ωB97M-V//ωB97X-D3(BJ) gives gaseous PdO(OH) (name: hydroxooxopalladium) (remark: not checked against measurements; spin-contaminated) a vertical IE of 10.07 eV and a first adiabatic ionization energy of 9.96 eV.
r²SCAN+rVV10 predicts that the band of the C-C stretch of CH bonded to two C (mixed with the bend of CH bonded to two C; skeletal bend at CH bonded to two C; the 3rd highest in wavenumber of 3 such; one mode per cell) at the reacting site after the step OH* + aniline → NHPh* + H2O on hydroxylated monoclinic HfO2(-111), with 2.3 terminal OH and 2.3 bridging OH per nm² (1.3 nm² cell) (remark: the product may have lower forms) has an average length of the bonds undergoing the stretching vibration of 1.391 Å, a Cartesian IFC between the bonded atoms in the bond direction of 32.4 eV/Å² and an assigned motion's contribution to the vibrational band of 49 %.
r2SCAN meta-GGA gives an ordered alloy with C on 1 of 32 Si sites in Si (Fd-3m) (neutral Si31C cell of symmetry I-43m, in tension along [111], other stresses relaxed) (remark: past the peak, where the crystal may have given way) a Cauchy stress at 13.1% tensile strain of 16.8 GPa.
HSE06 ΔSCF on r²SCAN geometries gives a Ga atom (with a share of the trapped electrons; neighbours O at 1.90, 2.01 and 2.06 Å; nearest metal Zn at 2.57 Å; 1.47 Å from the defect) at an O vacancy (charge 0; the missing O was bonded to 1 Ga and 2 Zn; nearest metals Ga at 1.5 Å, Zn at 1.6 Å, Zn at 2.0 Å, Ga at 3.1 Å and Zn at 3.6 Å) in amorphous gallium zinc oxide with an atomic Ga:Zn ratio of 1:2 (remark: not checked against measurements; a learned potential made the glass) a core-electron binding energy shift ΔCEBE of Ga 2p from the Ga mean in the defect-free film of -0.04 eV.
HISS + transition-state theory with a kT/h prefactor gives an N dangling bond (backed by two Si) near the interface of Si2N2O on Si(001) (0.9 Å into the amorphous Si2N2O from interface 1, total charge +1, reaction: among the atoms of N-H + H on an anion, a step that breaks Si-H, Si-Si, Si-H and N-H and forms Si-Si, Si-N and H-H) (remark: one path at one site in one model; a more direct path may be much lower; an end point may not be fully relaxed; more than one step, with one saddle converged; not checked against measurements) a common logarithm of the zero-point-corrected back-reaction rate in s⁻¹ at 125 °C of 0.5 and a common logarithm of the zero-point-corrected back-reaction rate in s⁻¹ at 400 °C of 5.8.
r²SCAN+rVV10 gives one Bi atom on free-standing monolayer 1H-WSe2 with a vacancy of one W and three of its Se neighbours (cut from the upper face) (where it lands from above) a Bader charge of Bi of 0.31 e, a Hirshfeld spin population of Bi, N↑ − N↓ of 0.04 μB, a spin moment of the whole cell (N↑ − N↓) of 1 μB and a shortest Bi–W distance d_min of 2.82 Å.
ωB97M-V//ωB97X-D3(BJ) gives the gas-phase ion-pair formation e⁻ + ZrMeF → ZrF⁺ + CH3⁻ + e⁻ (remark: not checked against measurements; a ground state's spin is unsure) a thermodynamic threshold (T = 0 K) of 9.61 eV.
harmonic transition-state theory on r²SCAN+rVV10//rev-vdW-DF2 gives AlH(CH3)2(a) → Al(CH3)2(a) + H(a) on RhAl(110)-Al/Rh (remark: the same calculation in rev-vdW-DF2 missed its lab check on barriers; a bond is so stretched that an adsorbate may be little more than its pieces) a log10 kf(200 °C) in s⁻¹ of 13.0, a log10 kf(300 °C) in s⁻¹ of 13.1 and a log10 kf(400 °C) in s⁻¹ of 13.1.
HSE06 on r²SCAN geometries predicts that an O atom (neighbours Ga at 1.82 Å (which has 4 O), Zn at 1.92 Å (4 O), Zn at 1.94 Å (3 O); 3.19 Å from the defect) at interstitial H (charge -1; as H on metal; nearest metals Zn at 1.6 Å, In at 2.1 Å, Zn at 2.6 Å, Zn at 2.7 Å and Zn at 3.1 Å) in amorphous mixed oxide of indium, gallium and zinc in the atomic proportions 3:1:2 (remark: such values missed their lab check; a learned potential made the glass; usually not the lowest form at this charge) has a ¹⁷O quadrupolar coupling constant C_Q of 4.19 MHz and an asymmetry parameter of the nuclear quadrupole interaction of 0.73.
rev-vdW-DF2//r²SCAN+rVV10 gives CF2 adsorbed on hydroxylated monoclinic ZrO2(-111), with 4.5 bridging OH per nm² (coverage 0.75 per nm², reacted: split into CHOF (with OH from the surface, on Zr) and F (on Zr), 1 C-F bond opened) (remark: not checked against measurements; other products may be lower) a reaction energy for chemisorption from the gas, with reaction at the surface (negative = exothermic) of -1.81 eV.
harmonic transition-state theory on rev-vdW-DF2 predicts that the reaction Ti(CH3CH(CH3)O)3(NH2)* → Ti(CH3CH(CH3)OH)(CH3CH(CH3)O)2(NH)* on N/Ti-terminated TiN(100) (remark: this method missed its lab check on barriers; no saddle, and the path may rise further) has a log10 kf(200 °C) in s⁻¹ of -3.4, a log10 kf(300 °C) in s⁻¹ of -0.4, a log10 kf(400 °C) in s⁻¹ of 1.7 and a base-10 logarithm of the reverse reaction rate constant in s⁻¹ at 300 °C of 13.0.
r²SCAN+rVV10//rev-vdW-DF2 predicts that Me-amd* + CH3OH* → HMe-amd* + CH3O* on the Ni(111) surface (HMe-amd: N,N'-dimethylacetamidine, Me-amd: N,N'-dimethylacetamidinate) (remark: the same calculation in rev-vdW-DF2 missed its lab check) has a transition-state energy relative to the separately adsorbed reactants of 0.36 eV.
RPBE ΔSCF on r²SCAN+rVV10 geometries gives a C atom (bonded to 3 H and C) of gaseous dicarbonyl(cyclopentadienyl)(ethyl)ruthenium (RuCpEt(CO)2) (isolated molecule) (remark: its lab check passed, but lacked some of these elements) a C 1s XPS binding energy on the vacuum scale with single-line experimental calibration of 290.07 eV and a C 1s chemical shift referenced to the carbon atom bonded to 4 H in the free CH4 molecule of -0.77 eV.
rev-vdW-DF2//r²SCAN+rVV10 gives an inhibitor layer of chlorotrimethylsilane (bound by SiMe3Cl → SiC3H9* + Cl*) on bare Cu(111) (1.48 nm² cell) (remark: r2SCAN+rVV10 missed its lab check on layers' densities and losses; this layer may not form) an incremental reaction energy per molecule from 0 to 0.7 molecules per nm² of -0.57 eV, an incremental reaction energy per molecule from 0.7 to 1.3 molecules per nm² of -0.66 eV, an incremental reaction energy per molecule from 1.3 to 2 molecules per nm² of -0.79 eV and an incremental reaction energy per molecule from 2 to 2.7 molecules per nm² of 1.21 eV.
r2SCAN meta-GGA predicts that Mg at an Ta site in a-Ta50N32O18 (mean over sites) (remark: not checked against measurements; a learned potential made the glass) has a substitutional energy with respect to bulk magnesium and bulk tantalum of 0.14 eV.
r²SCAN+rVV10 predicts that CF adsorbed on the (0001) face of β-Si3N4 carrying 6.0 × 10¹⁴ cm⁻² NH2 and 6.0 × 10¹⁴ cm⁻² NH (coverage 0.67 per nm², reacted: CH2NF (with NH2 from the surface, on Si)) (remark: not checked against measurements; other products may be lower) has a reaction energy for chemisorption from the gas, with reaction at the surface (negative = exothermic) of -2.57 eV.
HSE06 hybrid DFT gives Y-Ta co-doped m-ZrO2 (P21/c), 12.5 cat% Y and 12.5 cat% Ta (stress-free, one quasi-random Zr24Y4Ta4O64 cell) (remark: not checked against measurements) an average high-frequency dielectric constant ε∞ of 4.49.
LAK on r²SCAN geometries gives an O atom (neighbours Ga at 1.78 Å (which has 3 O), Zn at 1.94 Å (5 O), Zn at 2.05 Å (6 O); 2.83 Å from the defect) at an O vacancy (charge +1; the missing O was bonded to 1 In, 1 Ga and 2 Zn; nearest metals Ga at 1.9 Å, Zn at 2.2 Å, Zn at 2.3 Å, In at 2.5 Å and Zn at 3.3 Å) in InGaZnO4 (amorphous) (remark: not checked against measurements; a learned potential made the glass; it may ionize in a larger cell; this form is never the stable one in HSE06) an isotropic hyperfine interaction constant of the ¹⁷O nucleus of -46.0 MHz, an oxygen-17 principal hyperfine parameter A of smallest magnitude of -36.3 MHz, an intermediate-magnitude principal value of the ¹⁷O hyperfine tensor of -36.6 MHz and a principal value of A(¹⁷O) with the largest magnitude of -65.2 MHz.
GGA-PBEsol gives the band of the symmetric C-H stretch of CH3 bonded to Si (6 modes per cell) on amorphous SiO2 with 4.1 Si-CH3 per nm² (1.5 nm² cell) (remark: not checked against measurements; one small patch, and a learned potential made the glass; rough, from few k-points) an infrared intensity per cell, sum of the two in-plane polarizations of 10 km/mol.
CCSD(T)//ωB97X-D3(BJ) gives the gas-phase ion-pair formation e⁻ + GeMe2Cl → GeMeCl⁺ + CH3⁻ + e⁻ (remark: not checked against measurements) a thermodynamic threshold (T = 0 K) of 10.51 eV.
r2SCAN meta-GGA predicts that polar orthorhombic HfO2 (space group 29) with cation-site La at 6.25% and compensating O vacancies on 1.56% of the O sublattice ((001) film at +1% biaxial strain, one quasi-random Hf30La2O63 cell, single domain, axis 1 the long one and 3 along the polarization as counted from fluorite) (remark: not checked against measurements) has a piezoelectric stress constant e33 of -1.71 C m⁻², a piezoelectric stress constant e31 of -2.68 C m⁻², a piezoelectric stress constant e32 of -1.75 C m⁻², a piezoelectric stress constant e15 of -0.63 C m⁻² and a piezoelectric stress constant e24 of 0.42 C m⁻².
r2SCAN meta-GGA predicts that one O atom captured by the Al monovacancy in Al3Ru2 (I4/mmm) (the lowest of the inequivalent Al sites, O next to 4 Al and 1 Ru, one Ru atom moved from its own site to a site of Al, including the vacancy's formation, O taken from O2 gas, removed Al referred to the pure element) (remark: not checked against measurements) has a solution energy E_sol excluding zero-point energy of 0.91 eV and an E_sol (with ZPE) of 0.94 eV.
ωB97M-V//ωB97X-D3(BJ) predicts that the gas-phase dissociation IrCp(CO)(N2) → Ir(CO)(N2) + Cp (remark: not checked against measurements) has a BDE at 0 K of 3.38 eV.
HSE06-D3(BJ)//r²SCAN+rVV10 gives the etch step *OH + *OH → *O + H2O(g) (H2O forming from OH and a neighbouring OH; once the site has reacted with 2 HCl) on clean (10-10)-oriented slab of wurtzite ZnO (1.34 nm² cell) (remark: not checked against measurements; a better way to the gas may need less; the initial surface may have a lower form) an overall barrier including desorption (largest rise from any state to a later one) of 2.24 eV.
rev-vdW-DF2 gives the reaction CH3CH2CH2* → CH3CHCH2* + H* on Si-terminated C54-TiSi2(111) a dTS(C-H), breaking bond of 1.79 Å, an absolute value of the transition-state imaginary frequency, frozen slab of 764 1/cm, a Bader charge on the adsorbate in the transition state (net) of -0.57 e and a zero-point energy contribution to the forward activation barrier of -0.19 eV.
r²SCAN on r²SCAN+rVV10 geometries gives a surface Si atom (bonded to 4 Ni and Si, and to N of the adsorbate; 0.2 Å above the adsorbate-free surface's top heavy atom; one of 2 alike) beside reacted N2H4 (split into 2 × NH2 (on Si)) on bare NiSi(010), in the setting Pnma, whose b is the shortest axis (coverage 0.89 per nm²) (remark: the thin slab distorts; the surface is metastable, as it has a lower form; other products may be lower) an atoms-in-molecules (AIM) charge on Si in the ground state of 1.09 e, a Bader charge of Si with the core hole (hole charge included) of 0.40 e and a difference between the highest and lowest initial-state Si 2p3/2 shifts of like atoms of 0.09 eV.
r²SCAN ΔSCF predicts that an O atom (neighbours Ga at 1.95 Å (which has 5 O), Ga at 2.09 Å (5 O), In at 2.13 Å (4 O), In at 2.32 Å (6 O); 2.85 Å from the defect) at interstitial H (charge -1; as H on metal; nearest metals In at 1.8 Å, In at 2.6 Å, In at 3.2 Å, In at 3.4 Å and Ga at 3.4 Å) in amorphous In-Ga-Zn oxide (In:Ga:Zn = 1:2:1) (remark: not checked against measurements; a learned potential made the glass; usually not the lowest form at this charge; without the cell's charged background, about 0.2 eV higher per unit of positive charge) has a core-electron binding energy shift ΔCEBE of O 1s from the O mean in the defect-free film of -0.16 eV.
LAK + Landauer transport predicts that the fcc-Al(111)/CsCl-structured RuAl(110) heterointerface (listed from the bottom up, matched at 13:7 surface cells, strained by up to 1.2%, close-packed rows parallel) (remark: the same calculation in r2SCAN missed its lab check on sharp joins of pure metals; an idealized interface) has an ASR (area-specific resistance) of 1.40 fΩ m², a 1 − T̄ for electrons incident from the lower Al (T̄ = mean transmission probability) of 66.0 %, a mean electron reflection probability for incidence from the upper RuAl of 65.5 % and a Landauer conductance per unit area of 0.4697 ×10¹⁵ S/m².
r²SCAN+rVV10 predicts that polar orthorhombic (Pca21) HfO2 with Ba on 3.12% of the cation sites and compensating vacancies on 1.56% of the O sites ((111) film at +1% biaxial strain, one quasi-random Hf31BaO63 cell, uniform polarization reversal with oxygen crossing the cation planes, through Pbcm) has a volume per cation at the transition state of 33.24 Å3 and a computed energy band gap (at the transition state) of 4.1 eV.
B2GP-PLYP-D3(BJ)//ωB97X-D3(BJ) gives the gas-phase dissociative electron attachment e⁻ + tBu-dad → (CH3)2CNCHCHNC(CH3)3⁻ + CH3 (parent molecule: 1,4-di-tert-butyl-1,4-diazabutadiene) (remark: not checked against measurements) a thermodynamic threshold (T = 0 K) of 1.55 eV.
PBEsol ΔSCF on r²SCAN+rVV10 geometries gives a surface Al atom (bonded to 5 O, and to O of the adsorbate; 1.9 Å below the adsorbate-free surface's top heavy atom) beside intact adsorbed SiMe3(OMe) on a-Al2O3 with OH coverage of 7.2 nm⁻² (coverage 0.90 per nm²) (remark: its lab check passed, but had no case like this; one small patch, and a learned potential made the glass; the surface is metastable, as it has a lower form; its calibration, in a metal, may not carry over) a binding energy Eb of the aluminum 2p3/2 level with respect to the vacuum level of the surface without adsorbates (calibrated to one measured line) of 79.63 eV.
GGA-PBEsol gives Ruddlesden-Popper Ca3Ti2O7 (stress-free, space group Cmc21, the ideal Ruddlesden-Popper cell's axes a ≤ b) (remark: the same calculation in r2SCAN+rVV10 missed its lab check; the cell is polar, so this may be a frozen ferroelectric's response) a frequency of the soft mode polarized along a of 128 1/cm, a soft phonon frequency for polarization along b of 128 1/cm, a c-axis soft-mode frequency of 212 1/cm, a soft-mode fraction of the ionic dielectric tensor component ε_ion,aa of 0.37, a proportion of the ionic dielectric response along b arising from the soft phonon of 0.37 and a ratio of the soft-mode dielectric strength to the ionic permittivity along c of 0.29.